Computed values

formula; space group; system; functional; remark; result
Hf2GaSb3; P-4m2; -; derived from Eliashberg theory (on r2SCAN's linear response, with PBEsol's spin-orbit correction); -; Jd (clean limit) 4.9 MA/cm²
NdPd3Se4; Pm-3n; -; DFT-r2SCAN; -; "crystallographic density Dx 7.40 g/cm^3; energy relative to competing phases 7 meV atom⁻¹; total DOS at the Fermi energy 0.40 per eV per atom"
wurtzite GaP; -; -; G0W0 from r2SCAN (with r2SCAN's spin-orbit coupling added); -; "smallest direct bandgap in single-shot GW (G₀W₀) with spin–orbit effects 2.34 eV; theoretical offset of the smallest direct gap above the band gap in G0W0 with SOC 0.00 eV"
InSb2Te4; R-3m; -; G0W0 from r2SCAN; -; "τe at 2 eV (G₀W₀) 9.7 fs; electron λ_inel (2 eV, G₀W₀) 6.3 nm; electron λ_inel (5 eV, G₀W₀) 1.7 nm; hot-hole lifetime at 2 eV (G0W0) 8.5 fs; hot-hole inelastic mean free path λh at 2 eV from one-shot GW 4.7 nm"
NbBr2Cl2; Immm; -; r2SCAN+rVV10; -; magnetic moment 0.00 Bohr magnetons per atom
beta-MnS; F-43m; (211) surface plane; r2SCAN+rVV10; may be polar; E_surf 1.26 J m⁻²
ordered ZrSn0.5Si1.5; Pmmn; -; Ziman's formula (on r2SCAN's electron-phonon coupling, with PBEsol's spin-orbit correction); -; (1/ρ)(dρ/dT) of the phonon-limited resistivity at 300 K in r2SCAN with any SOC correction 0.387 % per K
BaCu2SnSe4; P3_121; -; DFT-r2SCAN; -; E_form -0.87 eV atom⁻¹
Ba3Ga3Si; Imm2; -; DFT-r2SCAN; the magnetic order is undecided; "maximum local moment m_max 0.05 μB; magnetisation μ0M 0.02 T; abs(P(EF)) 12 %"
Tl8S3Cl2; C2/m; (310) surface plane; r2SCAN+rVV10; perhaps lowered by a distortion; E_surf 0.30 J m⁻²
TmAgW2O8; C2/m; -; DFT-HSE06; 4f levels left out; theoretical electronic band gap 4.49 eV
TiNb2C3; C2/m; -; anisotropic Eliashberg theory in r2SCAN; -; Tc (anisotropic Eliashberg, r2SCAN) 8.2 K
ZnGaAsS; R3m; -; Boltzmann equation in r2SCAN; -; "off-diagonal fraction κOD/κL at 300 K (BTE, r2SCAN) 0.54 %; κph anisotropy ratio (max/min, 300 K, r2SCAN-BTE) 1.02; lowest directional κL at 300 K (r2SCAN, phonon BTE) 19.96 W/m·K; mean relative phonon linewidth at 300 K (BTE, r2SCAN) 1.42 %; mean κ_lat at T = 300 K obtained by solving the phonon Boltzmann equation with r2SCAN force constants 20.25 W/m·K; direction-averaged κL (r2SCAN, 300 K, 20 nm grains) 3.82 W/m·K"
Cu2SiO3; Cmc2_1; -; DFT-HSE06; -; theoretical electronic band gap 2.92 eV
La3ZnO; Imma; -; linear response in r2SCAN; -; λe-ph 0.75
MgFe2PdO6; R3; -; DFT-r2SCAN; -; incompressibility 200 GPa
CoP2O6; C2/c; -; DFT-r2SCAN; -; theoretical electronic band gap 1.78 eV
ZnCo3Fe8O16; P-4m2; -; r2SCAN+U; -; theoretical electronic band gap 0.98 eV
SrMnSbF; P4/nmm; -; DFT-r2SCAN; -; E_form -2.06 eV atom⁻¹
ordered Ga0.5Al0.5As0.5P0.5; R3m; temperature: 300; DFT-HSE06; -; lattice part of the thermal conductivity parallel to c at 300 K (Boltzmann transport theory, HSE06 hybrid DFT) 46.88 W/m·K
CuIn5S8; P-42m; -; DFT-r2SCAN; -; magnetic moment 0.00 Bohr magnetons per atom
Mn2Co3Ga; Cmmm; (100) surface plane; DFT-r2SCAN; -; work function φ 4.46 eV
ordered Hf0.5Zr0.5; P-6m2; -; DFT-r2SCAN; -; E_form -0.01 eV atom⁻¹
La3HgO; Pm-3m; -; r2SCAN+rVV10; -; E_form -1.52 eV atom⁻¹
Lu2ZnS4; Pnma; -; DFT-r2SCAN; -; "crystallographic density Dx 5.68 g/cm^3; energy relative to competing phases 12 meV atom⁻¹; cohesive energy 5.06 eV atom⁻¹"
LuWO4; P2/c; -; r2SCAN+U; -; lowest zone-center optical phonon frequency 105 1/cm
RuTa2O7F; Cmmm; -; DFT-r2SCAN; -; "shear modulus G 123 GPa; elastic modulus 314 GPa"
Na3CuTe2; Pnma; (012) surface; r2SCAN+rVV10; -; E_surf 0.44 J m⁻²
Zr2TiC3; P-3m1; -; phonons alone in r2SCAN, at 300 K; -; "r2SCAN electron mean free path at 300 K, including any spin-orbit correction 18.4 nm; ρph(300 K) 17.46 μΩ cm"
CaGa2Te4; Cccm; -; r2SCAN+rVV10; -; magnetic moment 0.00 Bohr magnetons per atom
GdAgTe2; P-42_1m; -; DFT-r2SCAN; -; "MFP below which phonons contribute 50% of κ_lat at 300 K (r²SCAN, BTE) 25.0 nm; proportion of heat-carrying phonon scattering due to four-phonon interactions in an r2SCAN BTE calculation at 300 K 12.2 %; fraction of bulk lattice thermal conductivity retained at a grain size of 50 nm at 300 K (r2SCAN) 66.1 %"
AgAl3As2Te2; P-4m2; -; TASK; -; theoretical TASK lowest direct band gap minus fundamental band gap 0.14 eV